According to rev-vdW-DF2, the reaction Rh(C2H4)2(acac)* → Rh(CH3C(O)CHC(CH2)O)(C2H4)2* + H* on Rh(111) precovered with 5.7 NH per nm² (1.57 nm² cell, acac: acetylacetonate) (remark: this method missed its lab check on clean surfaces' barriers; the barrier may be far too high, as the path may not begin at the reactant's lowest pose) has a forward activation barrier from the adsorbed reactant of 1.17 eV. At the r²SCAN+rVV10//rev-vdW-DF2 level, NH₃* → NH₂* + H* on Ru(101̄5) with 1.2 nm⁻² of preadsorbed 1,3-cyclohexadiene (1.69 nm² cell, chd: 1,3-cyclohexadiene) (remark: the same calculation in rev-vdW-DF2 missed its lab check on clean surfaces' barriers) shows a forward activation barrier from the adsorbed reactant of 0.92 eV and a transition-state energy relative to the separately adsorbed products of 1.69 eV. At the optB88-vdW//rev-vdW-DF2 level, the reaction Al(C2H5)F* → Al(C2H5)* + F* on Al/Ru-terminated RuAl(110) (remark: the same calculation in rev-vdW-DF2 missed its lab check; the top lies below the separated reactants or products) shows a forward activation barrier from the adsorbed reactant of 0.44 eV. According to rev-vdW-DF2, HCOOH* → COOH* + H* on Ir(111) precovered with 3.9 CO/nm² (supercell area of 1.03 nm²) (remark: this method missed its lab check on clean surfaces' barriers) has a forward activation barrier from the adsorbed reactant of 0.77 eV, a transition-state energy relative to the separately adsorbed products of 1.24 eV and an ETS(covered) − ETS(clean), both relative to the gas phase of 0.19 eV. At the rev-vdW-DF2 level, the reaction Al(CH3CH(CH2)CH3)3* → Al(CH3CH(CH2)CH3)2* + CH3CH(CH2)CH3* on Al/Ni-terminated NiAl(110) precovered with 1.8 CH3CH(CH2)CH3 per nm² (1.64 nm² cell) (remark: this method missed its lab check on clean surfaces' barriers; an adsorbed state may be short-lived) shows a forward activation barrier from the adsorbed reactant of 0.13 eV. According to r²SCAN+rVV10//rev-vdW-DF2, BH₃* → BH₂* + H* on Mo(321) precovered with 3.0 (CH₃)₃CN/nm² (supercell area of 1.67 nm²) (remark: the same calculation in rev-vdW-DF2 missed its lab check on clean surfaces' barriers; the layer rearranges into a lower form than its reference; the layer has a lower arrangement that the search missed; counts from the reactant's rearranged layer; the search may have missed a lower arrangement of the layer) has a forward activation barrier from the adsorbed reactant of 0.01 eV and a transition-state energy relative to the separately adsorbed products of 0.79 eV. According to r²SCAN+rVV10//rev-vdW-DF2, Si₂Cl₆(ads) → SiCl₂SiCl₃(ads) + Cl(ads) on C54 TiSi₂(111) (Si termination, CH₃CH(CH₃)O precoverage 3.7 nm⁻²) (supercell area of 1.36 nm²) (remark: the same calculation in rev-vdW-DF2 missed its lab check on clean surfaces' barriers; the surface itself rearranges; the barrier may be too low, as DFT didn't follow the whole path) has a forward activation barrier from the adsorbed reactant of 1.10 eV and a transition-state energy relative to the gas-phase reactant of 0.54 eV. At the RPBE//rev-vdW-DF2 level, the step SiH₂I₂* → SiHI₂* + H* on EtCp-precovered NiSi(111) (Ni/Si termination, 1.9 EtCp nm⁻²) (supercell area of 1.54 nm²) (remark: the saddle has no imaginary mode on a rigid slab; the reactant is unbound in this method, so this means little; the top lies below the separated reactants or products) shows a forward activation barrier from the adsorbed reactant of -0.02 eV. At the optB88-vdW//rev-vdW-DF2 level, the reaction CuCl* → Cu* + Cl* on Al-terminated θ-CuAl2(001) precovered with 6.2 C2H5 per nm² (1.46 nm² cell) (remark: the same calculation in rev-vdW-DF2 missed its lab check on clean surfaces' barriers; the surface itself rearranges; the layer has a lower arrangement that the search missed) shows a forward activation barrier from the adsorbed reactant of 0.53 eV. According to optB88-vdW//rev-vdW-DF2, cleavage of H₂O* into OH* + H* on a D0₂₃ ZrAl₃(110) slab terminated by Al (remark: the same calculation in rev-vdW-DF2 missed its lab check) has a forward activation barrier from the adsorbed reactant of 0.39 eV and a transition-state energy relative to the gas-phase reactant of -0.20 eV.